Q: What does LDA on r²SCAN+rVV10 geometries give for a shorted capacitor of wurtzite Al0.67Sc0.33N (0001) between Ti-ended TiN(111) electrodes (8 cation planes thick, ordered alloy with zigzag chains of the rarer cation, rock-salt TiN strained to fit the film, abrupt single-domain model, with 1 N removed and 1 O added for each outermost cation at its top interface, polarized toward the top interface) (remark: the same calculation in HSE06 missed its lab check; the electrode is strained by up to 5.6%; a band edge is near the Fermi level in r2SCAN+rVV10, so carriers may spill into the film)?
A: The electron barrier (interface that the polarization points away from) is 0.31 eV, the electron barrier (interface that the polarization points toward) is -0.09 eV, the hole barrier (interface that the polarization points away from) is 2.27 eV and the hole barrier (interface that the polarization points toward) is 2.67 eV.

Q: What does r²SCAN+rVV10 give for a shorted capacitor of wurtzite Al0.67Sc0.33N (0001) between Co(0001) electrodes (8 cation planes thick, ordered alloy with zigzag chains of the rarer cation, hcp Co strained to fit the film, abrupt single-domain model) (remark: the same calculation in HSE06 missed its lab check; an electrode reconstructed)?
A: The electron barrier (interface that the polarization points away from) is 1.44 eV, the electron barrier (interface that the polarization points toward) is 1.56 eV, the hole barrier (interface that the polarization points away from) is 1.87 eV and the hole barrier (interface that the polarization points toward) is 1.75 eV.